1. Pd2AuBi(110) slab (#225), slab thickness = 9.3 Å: DFT-r2SCAN surface energy per unit area 0.76 J/m^2
2. Zr4Zn2S(010) slab (#12), slab thickness = 9.4 Å: HSEsol (remark: doubtful: it includes the strain energy of another functional's geometry) surface energy per unit area 1.90 J/m^2
3. Tl2HgBr4(001) slab (#12), slab thickness = 7.4 Å: DFT (LDA) (remark: doubtful: it includes the strain energy of another functional's geometry) surface energy per unit area 0.12 J/m^2
4. Pd7SnP2 (Fmmm), (110) surface, 5.9 Å film: PET-OMat-S (machine-learned potential) surface energy per unit area 1.04 J/m^2
5. CaAg2Ga(10-10) slab (#166), slab thickness = 7.8 Å: DFT-PBEsol surface energy per unit area 0.83 J/m^2
6. HfPd2Cu (I4/mmm), (100) surface, 5.9 Å film: SevenNet-0 (machine-learned potential) surface energy per unit area 1.45 J/m^2
7. V4Pd(010) slab (#69), slab thickness = 4.2 Å: vdW-DF (remark: doubtful: it includes the strain energy of another functional's geometry) surface energy per unit area 2.10 J/m^2
8. Ti2Al(10-10) slab (#194), slab thickness = 3.9 Å: DFT-PBEsol surface energy per unit area 2.38 J/m^2
9. Zr2Rh2Au(100) slab (#127), slab thickness = 3.7 Å: DFT-PBEsol surface energy per unit area 1.98 J/m^2
10. Au5Cu(010) slab (#38), slab thickness = 7.1 Å: PET-OMat-S (machine-learned potential) surface energy per unit area 0.91 J/m^2
11. Ti7Nb3(110) slab (#12), slab thickness = 13.0 Å: BEEF-vdW (remark: doubtful: it includes the strain energy of another functional's geometry) surface energy per unit area 2.04 J/m^2
12. CuPt-ordered InP0.5As0.5(11-20) slab, slab thickness = 4.2 Å: DFT-r2SCAN surface energy per unit area 0.52 J/m^2